1. tetragonal RuNi [P4/mmm], +1.5% shear deformation between [001] and [100]: WC theoretical band gap 0.00 eV
2. tetragonal Sn2SrCaZr4O12 [I4/mmm]: MACE-MPA-0 (machine-learned potential) lowest optical phonon at the zone centre (negative if imaginary) -161.3 cm⁻¹
3. monoclinic Au9InSn2 [P2], +1.2% isotropic strain within the (001) plane: r²SCAN (remark: doubtful) energy relative to the unstrained cell 1.876 meV/atom
4. orthorhombic In3PNSb [Imm2]: MACE-MPA-0 (machine-learned potential) bulk modulus 66 GPa
5. orthorhombic Ga6P5As [C222]: SCAN hole mass (harmonic mean over directions) 0.206 m_e
6. orthorhombic indium monosulfide, +4.5% shear deformation between [100] and [001]: PBEsol theoretical band gap 0.81 eV; vs observed: unstrained InS (β, orthorhombic, Pnnm): band gap 2.07 eV (indirect)
7. rhombohedral Bi2PbSnO6 [R-3]: PBE static dielectric constant 55.3
8. In2GaAs3 [P3m1]: PBEsol lowest optical phonon at the zone centre (negative if imaginary) 38.59 cm⁻¹
9. orthorhombic BaSnTi2O6 [Amm2]: PBE volume 13.5 Å³/atom
10. hexagonal ordered CaS0.5Se0.5 [P-6m2]: HSE06@PBE theoretical smallest direct gap 3.641 eV
11. hexagonal Ta2Co3Ga [P63/mmc]: PBE largest spin moment on one atom 0.000 μB
12. cubic PtTiSi [F-43m]: PBEsol (remark: doubtful) density of states within about 0.2 eV of the Fermi level 0.936 states/eV per atom, spin polarisation near the Fermi level 37.73 %
13. tetragonal ordered TlCl0.5Br0.5 [P4/mmm]: WC (remark: doubtful) hole mass (harmonic mean over directions) 0.422 m_e
14. NiO [R-3m]: r²SCANh net magnetic moment 0.00 μB/atom
15. tetragonal Ba2PbTiO6 [P4mm]: PBE volume 14.9 Å³/atom
16. monoclinic MgScGaSnN4 [Pm], (100) biaxial strain, ε∥ = +3.6%, ε⊥ = 0: HSE06+D3(BJ)-ATM theoretical band gap 2.09 eV
17. trigonal WMoB [P3m1], cell parameters taken from WMoC: PBE density of states within about 0.2 eV of the Fermi level 0.383 states/eV per atom, mean Fermi velocity 5.985 10⁵ m/s
18. In3Al2GaSe6, sheet, +0.75% uniaxial strain along a shortest lattice vector: HSE06@PBE (remark: doubtful) ionization energy 6.60 eV
19. AlAg [P4/mmm]: PET-OMAD-S (machine-learned potential) elastic constant C44 34.97 GPa, Poisson's ratio (Hill average) 0.351, longitudinal speed of sound in a polycrystal 4.522 km/s, transverse speed of sound in a polycrystal 2.166 km/s, elastic Debye temperature 286.2 K
20. orthorhombic LiTi3O4 [Cmmm], under an applied pressure of 20 GPa: PBE density of states within about 0.2 eV of the Fermi level 0.399 states/eV per atom
21. orthorhombic CaSn [Cmcm], uniaxial [001] strain of +1%: PBE volume 30.8 Å³/atom
22. W3MoS8 [P-6m2], -1.5% biaxial strain in the (0001) plane: PBE+D3(BJ) strain normal to the (0001) plane 0.498 %
23. tetragonal Rb2BaZnF6 [P4/mmm]: LDA (remark: without LO-TO splitting) highest zone-center phonon frequency 599 cm-1
24. rhombohedral LaYCr2O6 [R3], under an applied pressure of 5 GPa: HSE06 theoretical band gap 4.49 eV